Simulation summary

With HSE06 + transition-state theory with r2SCAN prefactors, we obtain for V_O in amorphous In-Ga-O (In:Ga = 1:5 at. ratio) (180-atom model no. 5) (remark: a learned potential made the glass; not checked against measurements) a log₁₀(D / cm² s⁻¹) at 100 °C for EF = E_CBM, including trapping at q = 0 of -26.3, a log₁₀(D / cm² s⁻¹) at 200 °C for EF = E_CBM, including trapping at q = 0 of -20.7, a log₁₀(D / cm² s⁻¹) at 300 °C for EF = E_CBM, including trapping at q = 0 of -17.1 and a log₁₀(D / cm² s⁻¹) at 400 °C for EF = E_CBM, including trapping at q = 0 of -14.6.
With scalar-relativistic r2SCAN, we obtain for an isolated neutral B–Ba atom pair (lowest-energy electronic solution found) an E_HOMO at R = 0.15 Å of -2.50 eV, an E_HOMO at R = 0.2 Å of -2.53 eV, an E_HOMO at R = 0.25 Å of -2.60 eV, an E_HOMO at R = 0.3 Å of -2.75 eV, an E_HOMO at R = 0.35 Å of -3.01 eV and an E_HOMO at R = 0.4 Å of -2.55 eV.
With harmonic transition-state theory on optB88-vdW//rev-vdW-DF2, we obtain for CH3CHCH(a) → CH3CCH(a) + H(a) on the (110) face of CsCl-prototype RuSi terminated by both Ru and Si (remark: the same calculation in rev-vdW-DF2 missed its lab check on barriers) a log10(k1/s⁻¹), forward step, T = 200 °C of 5.1, a log10(k1/s⁻¹), forward step, T = 300 °C of 6.6, a log10(k1/s⁻¹), forward step, T = 400 °C of 7.6 and a log10 of the reverse rate constant in s⁻¹ at 300 °C, per site at unit coverages of 9.2.
With DFT (r2SCAN), we obtain for one H atom captured by and sitting in an O vacancy of amorphous InGaZnO4 (charge state 0, H–Zn bonds 1.65 and 2.11 Å, H–In bond 2.25 Å, shortest H–O distance 2.65 Å) (remark: a learned potential made the glass) a QB(H) of -0.39 e.
With HSE06-D3(BJ)//r2SCAN+rVV10, we obtain for the reaction O-H* + MoCl5 → O-MoCl4* + HCl at a full inhibitor layer of acetic acid (bound by AcOH + OH* → C2H3O2* + H2O; 3.4 per nm²) on amorphous SiO2 surface with an OH density of 4.1 nm⁻² (1.45 nm² periodic slab model) (remark: not checked against measurements; one patch of a glass that a learned potential made; the slab has a lower form) a transition-state energy referenced to the reactants at infinite separation of 1.42 eV, a transition-state energy relative to the adsorbed state of 2.59 eV, a transition-state energy difference between the inhibited and uninhibited surfaces (inhibited − uninhibited, each at its best site) of 1.93 eV, a ΔE_rxn (separated reactants → adsorbed products) of -0.03 eV and a ΔEr for non-interacting reactants going to non-interacting products of 0.48 eV.
Calculations on the In_Ge defect in diamond-cubic germanium (Fd-3m, no. 227) (charge state -1) with HSE06 (partly with r2SCAN force constants) + T-matrix (remark: not checked against measurements) yield a phonon-scattering resonance frequency f_res of 1.9 THz.
Calculations on randomly distributed Si vacancies in cobalt monosilicide (P213, no. 198) (24% Si-site defects, equivalent to 12.0 in every 100 lattice sites, spins initialized ferromagnetically) with r2SCAN on PBEsol geometries (remark: this functional tends to overestimate metals' moments) yield a mean absolute value of the on-site magnetic moments mi of 0.45 Bohr magnetons and a maximum absolute atomic magnetic moment of 1.73 Bohr magnetons.
Calculations on a C atom (in C6H14NSi; bonded to 3 H and C; one of 4 alike) of reacted SiH3(NiPr2) (split into C6H14NSi (on O and Ru) and 3 × H (on Ru)) on Ru(0001)-(2×2) with 0.25 ML of O in hcp sites (areal coverage of 0.99 per square nanometer) with r2SCAN ΔSCF on r2SCAN+rVV10 geometries (remark: its lab check passed, but had no case like this; other products may be lower; the hole is probably overscreened in this small cell) yield a C 1s BE (vs. EF, one-point calibration to experiment) of 284.46 eV.